orthorhombic HfCoAs (Pnma), (001) facet, d$_{slab}$ = 10.7 Å | HSE | density of states within about 0.2 eV of the Fermi level: 0.321 states/eV per atom
monoclinic ZnMoO$_4$ (P2/c), substitutional Ti on the Zn site ($\mathrm{Ti_{Zn}}$), substitution level 1/4 | r²SCAN | net spin moment of the cell: 2 μB | largest spin moment on one atom: 0.485 μB
V$_2$Te$_3$, 2D sheet | r²SCAN | work function: 4.72 eV
monoclinic W$_3$S$_4$Te$_2$ (Cm), substitutional Bi on the Te site ($\mathrm{Bi_{Te}}$) (site 1 of 2), substitution level 1/6 | r²SCAN+rVV10 | substitution energy: 1.51 eV
hexagonal Hf$_4$GaSnN$_2$ (P$\bar{6}$m2) | GGA-PBEsol | formation energy: -1.18 eV/atom
rhombohedral HgSrO$_2$ (R$\bar{3}$m) | r²SCAN | hole mass (harmonic mean over directions): 1.272 m_e
LaO2 (C2/m), (010) surface, 4.1 Å film | r²SCAN | surface energy: 0.96 J/m2
RuNiGeSi (P21), (100) surface, 13.9 Å film | GGA-PBEsol | density of states within about 0.2 eV of the Fermi level: 0.466 states/eV per atom
Au3Sn2Sb (C2/c), (110) surface, 13.1 Å film | GGA-PBEsol (remark: doubtful) | density of states within about 0.2 eV of the Fermi level: 0.425 states/eV per atom
trigonal Mg$_3$Ru$_3$Ga$_2$B (P31m), substitutional Si on the Ga site ($\mathrm{Si_{Ga}}$), substitution level 1/6 | HSE | density of states within about 0.4 eV of the Fermi level: 0.228 states/eV per atom
cubic Cs$_2$PoAt$_6$ (Fm$\bar{3}$m), (111) facet, d$_{slab}$ = 20.7 Å | r²SCAN | electron affinity: 4.34 eV
monoclinic ordered Sn$_{0.5}$Ge$_{0.5}$SSe (Cm), 2D sheet, 2 monolayers | HSE06+D3 (remark: doubtful) | ionization potential: 6.18 eV
tetragonal RuCoNi (I4mm) | LDA | density of states within about 0.2 eV of the Fermi level: 1.530 states/eV per atom | mean Fermi velocity: 2.916 10⁵ m/s | spin polarisation near the Fermi level: -9.85 % | largest spin moment on one atom: 1.120 μB
rhombohedral ordered Cd$_{0.75}$Zn$_{0.25}$Se$_{0.5}$Te$_{0.5}$ (R3m), substitutional P on the Se site ($\mathrm{P_{Se}}$) (site 1 of 2), substitution level 1/8 | HSE | calculated widest gap near the Fermi level: 1.268 eV | calculated gap between filled and empty levels: 0.000 eV
monoclinic ordered Mg$_{0.4}$Cd$_{0.6}$S$_{0.4}$Se$_{0.6}$ (Cm), (010) facet, d$_{slab}$ = 8.4 Å | MS-B86bl | calculated smallest direct gap: 2.454 eV
NiAu5 (C2/m), (100) surface, 4.4 Å film | r²SCAN (remark: doubtful: the cell's symmetry or starting geometry may have kept it from a lower structure) | surface energy: 1.17 J/m2
Sr3RhN3 (P63/m), neutral N vacancy, 28-atom cell, from the pure elements | GGA-PBEsol | formation energy: 1.18 eV
hexagonal NbAu$_2$ (P6/mmm), substitutional Ta on the Nb site ($\mathrm{Ta_{Nb}}$), substitution level 1/9 | GGA-PBEsol | density of states within about 0.4 eV of the Fermi level: 0.358 states/eV per atom
Ga3Al5As4Sb4 (R3m), S substituting for Sb (site 4 of 4), 1 in 12 | HSE | calculated widest gap near the Fermi level: 0.552 eV | calculated gap between filled and empty levels: 0.000 eV
Y2NiF8 (C2/m), (110) surface, 5.5 Å film | r²SCAN+rVV10 | largest spin moment on one atom: 1.746 μB
orthorhombic Ba$_2$CaS$_3$ (Immm), (010) facet, d$_{slab}$ = 12.3 Å | LDA (remark: doubtful: it includes the strain energy of another functional's geometry) | surface energy: 0.49 J/m2
tetragonal CsLi$_2$Br$_3$ (P$\bar{4}$m2), substitutional Se on the Br site ($\mathrm{Se_{Br}}$) (4-fold site), substitution level 1/24 | r²SCAN | substitution energy: 2.92 eV
Sc6PdSi2 (P-62m), (10-10) surface, 18.9 Å film | GGA-PBEsol | surface energy: 1.35 J/m2
orthorhombic HfAgZn$_{14}$ (Amm2) | r²SCAN | lattice constant a: 8.444 Å | lattice constant b: 6.285 Å | lattice constant c: 9.142 Å
RuAl2 (I4/mmm), Pd substituting for Ru, 1 in 16 | GGA-PBEsol | substitution energy: 0.44 eV
YMn4Si2 (Cmmm) | HSE | density of states within about 0.2 eV of the Fermi level: 0.437 states/eV per atom
tetragonal Ti$_3$MnRh$_2$ (P4/mmm), substitutional Zr on the Ti site ($\mathrm{Zr_{Ti}}$) (14-fold site), substitution level 1/12 | HSE | density of states within about 0.4 eV of the Fermi level: 0.488 states/eV per atom
rhombohedral Sr$_2$PdZnAl$_6$ (R$\bar{3}$), substitutional Pb on the Al site ($\mathrm{Pb_{Al}}$), substitution level 1/24 | HSE (remark: doubtful: it includes the strain energy of another functional's geometry) | substitution energy: 0.90 eV
triclinic Sc$_3$Hf$_9$Al$_{22}$Ga$_2$ (P1), close dopant pair | HSE | density of states within about 0.4 eV of the Fermi level: 0.274 states/eV per atom
tetragonal V$_8$Co (I4/mmm), (110) facet, d$_{slab}$ = 18.5 Å | r²SCAN+rVV10 | surface energy: 3.22 J/m2
monoclinic FeCo$_2$AlC (P2/m), substitutional Mo on the Fe site ($\mathrm{Mo_{Fe}}$), substitution level 1/6 | HSE | density of states within about 0.4 eV of the Fermi level: 0.179 states/eV per atom | spin polarisation near the Fermi level: 8.20 % | net spin moment of the cell: 28.1 μB | largest spin moment on one atom: 2.458 μB
trigonal TlSbTeO$_6$ (P312) | r²SCAN+SOC | hole mass (harmonic mean over directions): 0.801 m_e